Cu (Fm-3m), Si-B pair (Si on Cu's site and interstitial B), 108-site supercell, 3.31 Å apart, sharing 3 host neighbours, B beside 6 Cu
functional: DFT (r2SCAN)
change in relaxation volume upon pair formation: 0.0 Å3
largest shift in position of any host atom: 0.21 Å
Bader charge on Si: 0.11 e
closest Si-Cu contact: 2.48 Å
offset Δr(Si) from the lattice site: 0.07 Å
Bader charge on B: -0.25 e